DFT results

When the etch step *Ga + *OH + HBr(g) → *Ga-Br + H2O(g) (HBr turning OH into H2O) on slab of GaN(10-10) with one OH adsorbed at each top-layer Ga site and one H at each top-layer N site (A_cell = 0.99 nm²) is calculated with r2SCAN+rVV10 (remark: the saddle covers only a later part of the step), the zero-point correction to the activation barrier (from the start of the path) is 0.01 eV and the zero-point correction to the transition-state energy (relative to the separated reactants) is 0.15 eV.

When the etch step (*Ge)(*Si)SiCl2 + HCl(g) → (*Si)SiCl3 + *GeH (HCl breaking the Si-Ge back bond; once the site has reacted with 1 Cl2) on Si0.5Ge0.5(100)-(2×1), with one Cl on each dimer atom (1.22 nm² cell) is calculated with r2SCAN+rVV10 (remark: includes the strain of a crowded layer; one random arrangement of the alloy), the zero-point correction to the activation barrier (from the adsorbed state) is -0.09 eV, the zero-point correction to the transition-state energy (relative to the separated reactants) is -0.06 eV and the zero-point correction to the adsorption energy before reaction is 0.03 eV.